{"compound": "ruthenium(VI) oxide(112̄0)", "space_group": "P6₃22", "system": "9.4 Å thick", "method": "r²SCAN", "mean distance to the nearest neighbour [Å]": 1.807, "distance between the film's outermost nuclei [Å]": 9.785, "shortest distance between two atoms [Å]": 1.667}
{"compound": "TiMo₂(112̄0)", "space_group": "P3̄m1", "system": "8.8 Å thick", "method": "r²SCAN", "mean distance to the nearest neighbour [Å]": 2.586, "distance between the film's outermost nuclei [Å]": 6.669, "shortest distance between two atoms [Å]": 2.540}
{"compound": "TaTi₂Si₃(100)", "space_group": "P2/m", "system": "11.2 Å thick", "method": "r²SCAN", "mean distance to the nearest neighbour [Å]": 2.563, "distance between the film's outermost nuclei [Å]": 10.06, "shortest distance between two atoms [Å]": 2.509}
{"compound": "Cu3Sn", "space_group": "Pm-3m", "system": "(111) surface, 11.0 Å film", "method": "r²SCAN", "mean distance to the nearest neighbour [Å]": 2.612, "distance between the film's outermost nuclei [Å]": 9.341, "shortest distance between two atoms [Å]": 2.534}
{"compound": "Fe₄Co(101̄1)", "space_group": "P3̄m1", "system": "8.4 Å thick", "method": "GGA-PBEsol", "remark": "doubtful", "mean distance to the nearest neighbour [Å]": 2.358, "distance between the film's outermost nuclei [Å]": 8.172, "shortest distance between two atoms [Å]": 2.288}
{"compound": "RbO₂F₂(100)", "space_group": "C2/m", "system": "10.0 Å thick", "method": "GGA-PBEsol", "mean distance to the nearest neighbour [Å]": 1.795, "distance between the film's outermost nuclei [Å]": 7.218, "shortest distance between two atoms [Å]": 1.173}
{"compound": "Fr₂Ni₃Te₄(110)", "space_group": "Fmmm", "system": "8.6 Å thick", "method": "r²SCAN", "mean distance to the nearest neighbour [Å]": 2.752, "distance between the film's outermost nuclei [Å]": 7.898, "shortest distance between two atoms [Å]": 2.311}
{"compound": "K₂CaSn₂S₄(010)", "space_group": "C2/m", "system": "8.1 Å thick", "method": "HSE", "mean distance to the nearest neighbour [Å]": 2.624, "distance between the film's outermost nuclei [Å]": 6.098, "shortest distance between two atoms [Å]": 2.372}
{"compound": "Zr2Sb", "space_group": "I4/mmm", "system": "(100) surface, 10.2 Å film", "method": "r²SCAN", "mean distance to the nearest neighbour [Å]": 2.924, "distance between the film's outermost nuclei [Å]": 8.463, "shortest distance between two atoms [Å]": 2.846}
{"compound": "HfSnSe2Te2", "space_group": "C2/m", "system": "(010) surface, 7.7 Å film", "method": "GGA-PBEsol", "mean distance to the nearest neighbour [Å]": 2.645, "distance between the film's outermost nuclei [Å]": 7.881, "shortest distance between two atoms [Å]": 2.477}
{"compound": "Ru₂PtGa₃", "system": "(010)-oriented slab, slab thickness ca. 13 Å, Miller indices {110} in the underlying cubic lattice, Cu substitution at the outermost Ru positions", "method": "GGA-PBEsol", "mean distance to the nearest neighbour [Å]": 2.588, "height between the outermost atoms [Å]": 11.11, "distance from a replaced site to the nearest atom of the rest of the film [Å]": 2.586}
{"compound": "Y₅SbBi₄(100)", "space_group": "Immm", "system": "6.6 Å thick", "method": "r²SCAN", "mean distance to the nearest neighbour [Å]": 3.092, "distance between the film's outermost nuclei [Å]": 4.840, "shortest distance between two atoms [Å]": 2.985}